{"formula": "Ca₂PdO₄", "sg": "No. 55", "case": "(010) face, Ca-terminated, with O beneath, from the bulk band edges", "xc": "HSE06 hybrid DFT", "ionization energy [eV]": 5.55}
{"formula": "Y₆TeO₁₂", "sg": "No. 148", "case": "(213̄4) face, Y₂O₃-terminated, with Y₂TeO₆ beneath, from the bulk band edges", "xc": "r2SCAN meta-GGA", "ionization energy [eV]": 5.65}
{"formula": "CrO₂F₂", "sg": "No. 14", "case": "(001) face, F-terminated, with O beneath, from the bulk band edges", "xc": "r²SCAN+rVV10", "ionization energy [eV]": 9.30}
{"formula": "Sb₂S₃", "sg": "No. 12", "case": "(201̄) face, SbS-terminated, with SbS and S beneath, from the bulk band edges", "xc": "HSE06 hybrid DFT", "ionization energy [eV]": 5.29}
{"formula": "spinel CdSc₂Se₄", "case": "(111) face, terminated by half a layer of Sc, with Cd beneath, from the bulk band edges", "xc": "r²SCAN+rVV10", "ionization energy [eV]": 5.07}
{"formula": "SrNi(SeO₄)₂", "sg": "No. 148", "case": "(101̄4) face, O-terminated, with O and O beneath, from the bulk band edges", "xc": "HSE06 hybrid DFT", "ionization energy [eV]": 8.78}
{"formula": "LaSeCl", "sg": "Pnma", "case": "(101) surface, ending in Cl over La, from the bulk band edges", "xc": "r²SCAN+rVV10", "ionization energy [eV]": 5.72}
{"formula": "bilayer Ruddlesden–Popper La₃Ni₂O₇", "sg": "No. 63", "case": "(100) face, O-terminated, with La beneath, from the bulk band edges", "xc": "r2SCAN meta-GGA", "ionization energy [eV]": 3.11}